Simulation summary

1. As substituting for Si at the (131) twin boundary in C54 TiSi2, most stable site, one solute atom per 0.73 nm², with a the shortest axis and c the longest: r²SCAN minimum As-Ti distance from the solute 2.52 Å, minimum As-Si distance from the solute 2.63 Å, q<sub>Bader</sub> of the As solute -1.07 e, V<sub>Vor</sub>(As solute) 14.6 Å³